Computed values

[r²SCAN+U] Fe8GaO16Zn3 (Pm): mean Bader atomic volume of zinc = 10.8 Å3, mean Bader atomic volume of iron = 7.7 Å3, mean Bader atomic volume of gallium = 9.1 Å3, mean Bader atomic volume of oxygen = 12.4 Å3
[DFT (r2SCAN)] Y2OSeF2 (P63/m): mean Bader atomic volume of yttrium = 12.8 Å3, mean Bader atomic volume of oxygen = 12.5 Å3, mean Bader atomic volume of selenium = 30.3 Å3, mean Bader atomic volume of fluorine = 12.9 Å3